Calculations on the initial uptake of RuO4 after the inhibitor CF3COOH (100 Pa; a full layer wherever it stays) on clean Ru(0001) vs. SiOCH modelled as methylated a-SiO2 with 2.8 Si-CH3/nm² and 1.4 OH/nm² (precursor partial pressure 10 Pa) with transition-state theory on r²SCAN+rVV10 (no better than guessing on published processes) (remark: this method missed its lab check on sticking probabilities; first steps on ideal surfaces, not a film's selectivity; one patch of a glass that a learned potential made; the slab may have a lower form; this approach missed its lab check on selectivity) yield a decadic logarithm of the uptake rate ratio r(Ru(0001))/r(SiOCH) at 150 °C of -19.0.